Calculated properties

nitrided SiO2 on 4H-SiC(11-20), O atom (bonded to 2 Si at 1.62 to 1.63 Å with an angle of 130°; 0.6 Å into the amorphous SiO2 from the interface) in a stack by HSE06 ΔSCF (remark: atoms' shifts narrowly missed their lab check; one small model of the interface) => ΔBE(O 1s) vs. the amorphous SiO₂ interior mean -0.55 eV
α-quartz germanium(IV) oxide, N_O center, charge -1, atom: O with 2 Ge at 1.73 to 1.80 Å, 3.0 Å from the defect by HSE06 ΔSCF on r²SCAN geometries (remark: such values missed their lab check) => O 1s binding energy shift with respect to the pristine bulk -1.13 eV
low-density a-InGaZnO₄ model with ρ = 4.75 g·cm⁻³, O atom (neighbours Ga at 1.87 Å (which has 4 O), In at 2.09 Å (5 O), In at 2.21 Å (5 O), In at 2.54 Å (4 O); 2.4 Å from the defect) at an O vacancy (charge 0; the missing O was bonded to 2 In and 1 Ga; nearest metals Ga at 1.9 Å, In at 1.9 Å, In at 2.4 Å, Zn at 3.3 Å and Zn at 3.4 Å) by LAK ΔSCF on r²SCAN geometries (remark: not checked against measurements; a learned potential made the glass; the structure isn't a minimum in HSE06) => EB(O 1s) − ⟨EB(O 1s, defect-free film)⟩ 0.56 eV
amorphous In-Ga-Zn-O (In:Ga:Zn = 1:1:4), O atom (neighbours Ga at 1.90 Å (which has 4 O), Zn at 2.02 Å (5 O), Zn at 2.07 Å (4 O), Zn at 2.10 Å (5 O); 3.96 Å from the defect) at an O vacancy (charge 0; the missing O was bonded to 1 In, 1 Ga and 1 Zn; nearest metals Ga at 1.4 Å, Zn at 1.5 Å, In at 2.8 Å, Ga at 3.3 Å and Zn at 3.5 Å) by r²SCAN ΔSCF (remark: not checked against measurements; a learned potential made the glass) => EB(O 1s) − ⟨EB(O 1s, defect-free film)⟩ -0.22 eV
Al₂O₃/Al₀.₂₅Ga₀.₇₅N(0001) interface, O atom (bonded to 3 Al at 1.86 to 1.91 Å; 2.4 Å from the defect's centre; 1.3 Å into the amorphous Al2O3 from the interface at the N face (000-1) of Al0.25Ga0.75N) at an O vacancy (charge +2; 3.2 Å into the amorphous Al2O3 from the interface at the N face (000-1) of Al0.25Ga0.75N) in a stack by PBEsol ΔSCF on HSE06 geometries (remark: atoms' shifts narrowly missed their lab check; one small model of the interface; the glass has partly ordered; includes a wider rearrangement of the stack; atoms move off their sites; not converged with the cell's size) => O 1s CLS vs. mean BE inside defect-free a-Al₂O₃ 0.95 eV, O 1s initial-state shift with respect to the average binding energy in the interior of the amorphous Al₂O₃ without the defect 1.27 eV
amorphous Ga-Zn oxide (Ga:Zn = 1:5), O atom (neighbours Zn at 1.83 Å (which has 3 O), Zn at 1.89 Å (5 O), Zn at 1.94 Å (4 O); 3.22 Å from the defect) at an O vacancy (charge +2; the missing O was bonded to 4 Zn; nearest metals Zn at 2.3 Å, Zn at 2.7 Å, Zn at 2.8 Å, Zn at 3.4 Å and Zn at 3.7 Å) by r²SCAN ΔSCF (remark: not checked against measurements; a learned potential made the glass; without the cell's charged background, about 0.2 eV higher per unit of positive charge) => EB(O 1s) − ⟨EB(O 1s, defect-free film)⟩ -0.85 eV
amorphous In-Ga-Zn oxide (In:Ga:Zn = 10:1:1), O atom (neighbours Ga at 1.93 Å (which has 5 O), In at 2.09 Å (5 O), In at 2.13 Å (4 O), In at 2.50 Å (7 O)), defect-free, quenched sample 3 by HSE06 ΔSCF on r²SCAN geometries (remark: not checked against measurements; a learned potential made the glass) => EB(O 1s) − ⟨EB(O 1s, defect-free film)⟩ 0.18 eV
amorphous SiO2 with 4.1 OH per nm², O atom (in C2H7OSi; bonded to H and Si; accepting an H bond from O) of the adsorbed product of the step O-SiMe2(NMe2)* + H2O → O-SiMe2(OH)* + HNMe2 (earlier: SiMe2(NMe2)2 binds at O-H and loses NMe2 as HNMe2), coverage 0.69 per nm² by PBEsol ΔSCF on r²SCAN+rVV10 geometries (remark: not checked against measurements; one small patch, and a learned potential made the glass; the surface is metastable, as it has a lower form; the product may have lower forms) => O 1s chemical shift referenced to the oxygen atom bonded to 2 H in the free H₂O molecule -1.33 eV
TiN(001)/a-HfO₂/TiN(001) MIM structure with 5.2 added oxygen atoms per nm², O atom (bonded to 1 H at 0.97 Å, 1 Ti at 2.20 Å and 2 Hf at 2.33 to 2.35 Å; bonded to the added H; 2.1 Å into the amorphous HfO2 from the electrode's outer plane) at H on O's site (2.6 Å into the amorphous HfO2 from the electrode's outer plane) in a stack by LAK ΔSCF on r²SCAN geometries (remark: atoms' shifts narrowly missed their lab check; one small model of the interface; the stack has a lower, rebuilt form; atoms move off their sites; the shift's zero is unsure by a few tenths of an eV) => O 1s BE shift (reference: mean peak position in defect-free amorphous HfO₂, 3–5.5 Å from the metal) 2.02 eV
SiO₂ on (111)-oriented Si, O atom (bonded to 1 H at 0.98 Å and 2 Si at 1.74 Å; bonded to the added H; 5.2 Å into the amorphous SiO2 from the interface) at interstitial H (charge +1; 5.1 Å into the amorphous SiO2 from the interface) in a stack by r²SCAN ΔSCF on HSE06 geometries (remark: atoms' shifts narrowly missed their lab check; one small model of the interface; a final state kept from drawing electrons into an empty level) => EB(O 1s, with defect) − EB(O 1s, same atom without defect) 4.19 eV
amorphous In-Ga-Zn-O (In:Ga:Zn = 1:1:2), hydroxyl's O at interstitial H (charge -1; with two electrons trapped on metals) by LAK ΔSCF on r²SCAN geometries (remark: a learned potential made the glass; without the cell's charged background, about 0.2 eV higher per unit of positive charge; some sites may ionize in a larger cell; some sites aren't minima in HSE06; most sites include a lasting rearrangement of the glass; most sites are probably less stable than at charge +1) => O 1s BE shift vs. the defect-free film's O mean (average of 21 sites) 1.24 eV, XPS binding-energy shift of O 1s from the oxygen average in the defect-free film (lowest value among 21 sites) 0.45 eV, O 1s core-level shift (CLS) from the mean O 1s BE of the defect-free film, maximum across 21 sites 2.00 eV, O 1s core-level shift (CLS) averaged over the 4 sites with 1 In, 1 Ga and 1 Zn as bonded neighbours, referenced to the mean O binding energy in the defect-free film 1.26 eV, mean O 1s binding-energy shift of the 9 sites coordinated by 1 In and 2 Zn, referenced to the mean for O in the defect-free film 1.15 eV
hydroxylated MgO(111) substrate with 13.1 × 10¹⁴ bridging OH groups/cm², O atom (in CH3O3S; bonded to S; accepting an H bond from O; one of 2 alike) of the adsorbed product of the step OH* + MeSO3H → O3SMe* + H2O, coverage 1.09 per nm² by r²SCAN ΔSCF on r²SCAN+rVV10 geometries (remark: not checked against measurements; the product may have lower forms) => shift in oxygen 1s binding energy from that of oxygen bonded to sulfur in methanesulfonic acid vapor -3.23 eV, initial-state part of the O 1s shift (relative to O bonded to S in gaseous MeSO3H) -2.05 eV, final-state (screening) part of the O 1s shift (relative to O bonded to S in gaseous MeSO3H) -1.18 eV
a-HfO₂-coated a-In₃GaZn₂O₈, O atom (bonded to 1 H at 0.99 Å, 1 Ga at 2.08 Å, 1 In at 2.27 Å and 1 Hf at 2.33 Å; bonded to the added H; 2.0 Å into the amorphous In3GaZn2O8 from the interface) at N on O's site with added H (charge +3; spin moment 1 μB; 1.8 Å into the amorphous In3GaZn2O8 from the interface) in a stack by PBEsol ΔSCF on HSE06 geometries (remark: atoms' shifts narrowly missed their lab check; one small model of the interface; the mean of any spin-split line; includes a wider rearrangement of the stack; atoms move off their sites; a lower structure may be missing) => O 1s CLS vs. mean BE inside defect-free a-In₃GaZn₂O₈ 1.83 eV
amorphous In-Ga-Zn-O (In:Ga:Zn = 2:3:1), O atom (of a hydroxyl; neighbours Ga at 2.01 Å (which has 5 O), Zn at 2.05 Å (5 O), Ga at 2.14 Å (5 O); H at 1.000 Å; 1.0 Å from the defect) at interstitial H (charge -1; as a hydroxyl; nearest metals Zn at 2.5 Å, Ga at 2.5 Å, Ga at 2.6 Å, Ga at 2.8 Å and Ga at 3.2 Å) by LAK ΔSCF on r²SCAN geometries (remark: a learned potential made the glass; metals trap two of the electrons, and in HSE06 such forms are almost never as stable as charge +1; without the cell's charged background, about 0.2 eV higher per unit of positive charge) => EB(O 1s) − ⟨EB(O 1s, defect-free film)⟩ 1.36 eV
bare Rh(111) slab, O atom (bonded to 3 Rh of the surface) of adsorbed atomic O, coverage 1.01 per nm² by RPBE ΔSCF on r²SCAN+rVV10 geometries (remark: not checked against measurements) => work-function-corrected O 1s binding energy shift vs. O with 2 bonded H neighbours in H₂O vapour (Φ of the adsorbate-free surface added) -4.96 eV
cassiterite (tin(IV) oxide), Y_Sn center, charge -1, atom: O with 2 Sn at 2.00 to 2.02 Å and 1 Y at 2.21 Å, 2.2 Å from the defect by r²SCAN ΔSCF (remark: such values missed their lab check) => O 1s binding energy shift with respect to the pristine bulk -0.92 eV, initial-state O 1s binding-energy shift with respect to the pristine crystal -1.07 eV, screening contribution to the O 1s binding-energy shift with respect to the pristine crystal 0.15 eV
amorphous In-Ga-Zn oxide (In:Ga:Zn = 1:4:1), O atom (neighbours Ga at 1.84 Å (which has 4 O), Ga at 1.90 Å (5 O), Ga at 1.91 Å (3 O); 2.96 Å from the defect) at an O vacancy (charge 0; the missing O was bonded to 1 In and 2 Ga; nearest metals Ga at 1.3 Å, Ga at 1.7 Å, In at 2.5 Å, Ga at 3.1 Å and Ga at 3.4 Å) by LAK ΔSCF on r²SCAN geometries (remark: not checked against measurements; a learned potential made the glass) => EB(O 1s) − ⟨EB(O 1s, defect-free film)⟩ 0.27 eV
bare Ru(0001), O atom (bonded to H and C, and to Ru of the surface) of intact adsorbed iPrOH, coverage 0.99 per nm² by RPBE ΔSCF on r²SCAN+rVV10 geometries (remark: not checked against measurements) => core-level O 1s binding-energy shift (relative to O bonded to H and C in gaseous iPrOH, after adding the adsorbate-free surface's work function) -0.82 eV
amorphous In-Ga-Zn oxide (In:Ga:Zn = 1:3:6), O atom (neighbours Zn at 1.93 Å (which has 4 O), Zn at 2.02 Å (5 O), Zn at 2.05 Å (4 O), In at 2.12 Å (5 O)), defect-free, quenched sample 3 by HSE06 ΔSCF on r²SCAN geometries (remark: not checked against measurements; a learned potential made the glass) => EB(O 1s) − ⟨EB(O 1s, defect-free film)⟩ -0.87 eV
TiN(001)/a-Al₂O₃/TiN(001) MIM structure with 5.2 added oxygen atoms per nm², O atom (bonded to 3 Al at 1.77 to 1.92 Å; 2.7 Å from the defect's centre; 3.8 Å into the amorphous Al2O3 from the electrode's outer plane) at H on O's site (1.8 Å into the amorphous Al2O3 from the electrode's outer plane) in a stack by LAK ΔSCF on r²SCAN geometries (remark: atoms' shifts narrowly missed their lab check; one small model of the interface; the stack has a lower, rebuilt form; the shift's zero is unsure by a few tenths of an eV) => O 1s BE shift (reference: mean peak position in defect-free amorphous Al₂O₃, 3–5.5 Å from the metal) 0.38 eV
beta-gallium sesquioxide in #12, nearest-neighbor Oᵢ–Oᵢ pair, charge 0, on the O site with 3 Ga at 1.84 to 1.94 Å, atom: O with 3 Ga at 1.84 to 1.90 Å, 2.5 Å from the defect by HSE06 ΔSCF on r²SCAN geometries (remark: such values missed their lab check) => O 1s core-level shift relative to the same site in the perfect crystal -0.48 eV, O 1s core-level shift with respect to the site-averaged pristine bulk value -0.71 eV
layer of (001)-oriented m-HfO₂ with an amorphous SiO₂ underlayer, O atom (bonded to 3 Hf at 2.04 to 2.13 Å; 2.6 Å from the defect's centre; 4.5 Å into the monoclinic HfO2 from the interface) at interstitial H (charge -1; 4.5 Å into the monoclinic HfO2 from the interface) in a stack by PBEsol ΔSCF on HSE06 geometries (remark: atoms' shifts narrowly missed their lab check; one small model of the interface) => O 1s BE shift vs. the mean BE inside defect-free m-HfO₂ -0.40 eV, initial-state term of ΔEB(O 1s) relative to the mean EB inside defect-free monoclinic HfO₂ -0.41 eV, final-state contribution to the O 1s core-level shift relative to the average line inside defect-free monoclinic HfO₂ 0.01 eV
surface-hydroxylated m-HfO₂(-111) (2.3 OH_t and 2.3 OH_br per nm²), O atom (in ClMoO2; bonded to Mo, and to Hf of the surface; one of 2 alike) of the adsorbed product of the step O-H* + MoO2Cl2 → O-MoO2Cl* + HCl, coverage 0.76 per nm² by r²SCAN ΔSCF on r²SCAN+rVV10 geometries (remark: not checked against measurements; the product may have lower forms) => chemical shift ΔEb of the oxygen 1s binding energy relative to oxygen bonded to molybdenum in MoO₂Cl₂ vapour -2.42 eV, initial-state O 1s chemical shift referenced to Mo-bonded O in the free MoO₂Cl₂ molecule -0.98 eV, screening contribution to the O 1s binding energy shift with respect to O bound to Mo in gaseous MoO₂Cl₂ -1.44 eV
amorphous In-Zn-O with In:Zn = 1:3, O atom (neighbours Zn at 2.00 Å (which has 5 O), In at 2.03 Å (5 O), In at 2.05 Å (4 O); 2.31 Å from the defect) at an O vacancy (charge +2; the missing O was bonded to 2 In and 2 Zn; nearest metals In at 2.1 Å, Zn at 2.6 Å, Zn at 2.6 Å, In at 2.7 Å and Zn at 3.2 Å) by HSE06 ΔSCF on r²SCAN geometries (remark: not checked against measurements; a learned potential made the glass; includes a lasting rearrangement of the glass; without the cell's charged background, about 0.2 eV higher per unit of positive charge) => EB(O 1s) − ⟨EB(O 1s, defect-free film)⟩ 0.46 eV